Calculated properties

GdMg (P4/mmm)
functional: r2SCAN
orbital-resolved DOS at EF for Gd 5d (eV⁻¹ per Gd atom): 1.13
orbital-resolved DOS at EF for Gd 4f (eV⁻¹ per Gd atom): 0.021

Ca5Pd2Sn (I4/mcm)
functional: r2SCAN
orbital-resolved DOS at EF for Ca 3d (eV⁻¹ per Ca atom): 0.42
orbital-resolved DOS at EF for Pd 4d (eV⁻¹ per Pd atom): 0.093
orbital-resolved DOS at EF for Sn 5s (eV⁻¹ per Sn atom): 0.034
orbital-resolved DOS at EF for Sn 5p (eV⁻¹ per Sn atom): 0.55

Hf₂In₅ (P4/mbm)
functional: r2SCAN
orbital-resolved DOS at EF for Hf 5d (eV⁻¹ per Hf atom): 0.96
orbital-resolved DOS at EF for In 5s (eV⁻¹ per In atom): 0.015
orbital-resolved DOS at EF for In 5p (eV⁻¹ per In atom): 0.23

Ba₈AgAu₅ (I4̄)
functional: r2SCAN
orbital-resolved DOS at EF for Ba 5d (eV⁻¹ per Ba atom): 1.15
orbital-resolved DOS at EF for Ag 4d (eV⁻¹ per Ag atom): 0.039
orbital-resolved DOS at EF for Au 5d (eV⁻¹ per Au atom): 0.051

MgPd₅Pt₆ (Immm)
functional: r2SCAN
orbital-resolved DOS at EF for Pd 4d (eV⁻¹ per Pd atom): 1.42
orbital-resolved DOS at EF for Pt 5d (eV⁻¹ per Pt atom): 1.61

W₃NiP₄ (Pm)
functional: r2SCAN
orbital-resolved DOS at EF for W 5d (eV⁻¹ per W atom): 1.02
orbital-resolved DOS at EF for Ni 3d (eV⁻¹ per Ni atom): 0.66
orbital-resolved DOS at EF for P 3p (eV⁻¹ per P atom): 0.15

C14 Laves phase TaV₂
functional: r2SCAN
orbital-resolved DOS at EF for Ta 5d (eV⁻¹ per Ta atom): 0.39
orbital-resolved DOS at EF for V 3d (eV⁻¹ per V atom): 0.73

HfTa₂Ga₄ (I4/mmm)
functional: r2SCAN
orbital-resolved DOS at EF for Hf 5d (eV⁻¹ per Hf atom): 0.41
orbital-resolved DOS at EF for Ta 5d (eV⁻¹ per Ta atom): 0.36
orbital-resolved DOS at EF for Ga 4s (eV⁻¹ per Ga atom): 0.021
orbital-resolved DOS at EF for Ga 4p (eV⁻¹ per Ga atom): 0.058

Zr6Rh16Si7 (Fm-3m)
functional: r2SCAN
orbital-resolved DOS at EF for Zr 4d (eV⁻¹ per Zr atom): 0.63
orbital-resolved DOS at EF for Rh 4d (eV⁻¹ per Rh atom): 0.43
orbital-resolved DOS at EF for Si 3p (eV⁻¹ per Si atom): 0.32

TaNbVW (F4̄3m)
functional: r2SCAN
orbital-resolved DOS at EF for Ta 5d (eV⁻¹ per Ta atom): 0.66
orbital-resolved DOS at EF for Nb 4d (eV⁻¹ per Nb atom): 0.68
orbital-resolved DOS at EF for V 3d (eV⁻¹ per V atom): 0.97
orbital-resolved DOS at EF for W 5d (eV⁻¹ per W atom): 0.46

CsMg₄Mn₆O₁₅ (Im3̄m)
functional: r2SCAN+U
orbital-resolved DOS at EF for Mn 3d (eV⁻¹ per Mn atom): 0.094
orbital-resolved DOS at EF for O 2p (eV⁻¹ per O atom): 0.036

NbNiRuIr (Pmmm)
functional: r2SCAN
orbital-resolved DOS at EF for Nb 4d (eV⁻¹ per Nb atom): 0.22
orbital-resolved DOS at EF for Ni 3d (eV⁻¹ per Ni atom): 0.49
orbital-resolved DOS at EF for Ru 4d (eV⁻¹ per Ru atom): 0.79
orbital-resolved DOS at EF for Ir 5d (eV⁻¹ per Ir atom): 0.60

MgNb₃Ru₄ (I4/mmm)
functional: r2SCAN
orbital-resolved DOS at EF for Nb 4d (eV⁻¹ per Nb atom): 0.58
orbital-resolved DOS at EF for Ru 4d (eV⁻¹ per Ru atom): 0.33

Y5CuSe4 (C2/m)
functional: r2SCAN
orbital-resolved DOS at EF for Y 4d (eV⁻¹ per Y atom): 0.57
orbital-resolved DOS at EF for Cu 3d (eV⁻¹ per Cu atom): 0.070
orbital-resolved DOS at EF for Se 4p (eV⁻¹ per Se atom): 0.063

Co₂NiPtAl₄ (R3̄m)
functional: r2SCAN
orbital-resolved DOS at EF for Co 3d (eV⁻¹ per Co atom): 0.25
orbital-resolved DOS at EF for Ni 3d (eV⁻¹ per Ni atom): 0.13
orbital-resolved DOS at EF for Pt 5d (eV⁻¹ per Pt atom): 0.13
orbital-resolved DOS at EF for Al 3p (eV⁻¹ per Al atom): 0.15

BaCu₂Si₃ (Cmcm)
functional: r2SCAN
orbital-resolved DOS at EF for Ba 5d (eV⁻¹ per Ba atom): 0.26
orbital-resolved DOS at EF for Cu 3d (eV⁻¹ per Cu atom): 0.14
orbital-resolved DOS at EF for Si 3p (eV⁻¹ per Si atom): 0.44

Nb₂Cr₃Al (R3̄m)
functional: r2SCAN
orbital-resolved DOS at EF for Nb 4d (eV⁻¹ per Nb atom): 0.50
orbital-resolved DOS at EF for Cr 3d (eV⁻¹ per Cr atom): 0.53
orbital-resolved DOS at EF for Al 3p (eV⁻¹ per Al atom): 0.14

CaRh2IrGa4 (R-3m)
functional: r2SCAN
orbital-resolved DOS at EF for Ca 3d (eV⁻¹ per Ca atom): 0.57
orbital-resolved DOS at EF for Rh 4d (eV⁻¹ per Rh atom): 0.58
orbital-resolved DOS at EF for Ir 5d (eV⁻¹ per Ir atom): 0.30
orbital-resolved DOS at EF for Ga 4s (eV⁻¹ per Ga atom): 0.041
orbital-resolved DOS at EF for Ga 4p (eV⁻¹ per Ga atom): 0.24

Mg₂Ni₂Ga₃ (C2/m)
functional: r2SCAN
orbital-resolved DOS at EF for Ni 3d (eV⁻¹ per Ni atom): 0.30
orbital-resolved DOS at EF for Ga 4s (eV⁻¹ per Ga atom): 0.037
orbital-resolved DOS at EF for Ga 4p (eV⁻¹ per Ga atom): 0.28

HfCuGa (P-6m2)
functional: r2SCAN
orbital-resolved DOS at EF for Hf 5d (eV⁻¹ per Hf atom): 0.39
orbital-resolved DOS at EF for Cu 3d (eV⁻¹ per Cu atom): 0.075
orbital-resolved DOS at EF for Ga 4s (eV⁻¹ per Ga atom): 0.004
orbital-resolved DOS at EF for Ga 4p (eV⁻¹ per Ga atom): 0.10

HfNbP (Pnma)
functional: r2SCAN
orbital-resolved DOS at EF for Hf 5d (eV⁻¹ per Hf atom): 0.54
orbital-resolved DOS at EF for Nb 4d (eV⁻¹ per Nb atom): 0.61
orbital-resolved DOS at EF for P 3p (eV⁻¹ per P atom): 0.092

SrLa₂Ag₆ (P6/mmm)
functional: r2SCAN
orbital-resolved DOS at EF for Sr 4d (eV⁻¹ per Sr atom): 0.64
orbital-resolved DOS at EF for La 5d (eV⁻¹ per La atom): 1.45
orbital-resolved DOS at EF for La 4f (eV⁻¹ per La atom): 0.16
orbital-resolved DOS at EF for Ag 4d (eV⁻¹ per Ag atom): 0.041

WCrRh₆ (P6̄m2)
functional: r2SCAN
orbital-resolved DOS at EF for W 5d (eV⁻¹ per W atom): 0.36
orbital-resolved DOS at EF for Cr 3d (eV⁻¹ per Cr atom): 1.10
orbital-resolved DOS at EF for Rh 4d (eV⁻¹ per Rh atom): 0.82

BiPt₂O₆ (P3̄1m)
functional: r2SCAN
orbital-resolved DOS at EF for Bi 6s (eV⁻¹ per Bi atom): 0.12
orbital-resolved DOS at EF for Bi 6p (eV⁻¹ per Bi atom): 0.033
orbital-resolved DOS at EF for Pt 5d (eV⁻¹ per Pt atom): 0.32
orbital-resolved DOS at EF for O 2p (eV⁻¹ per O atom): 0.20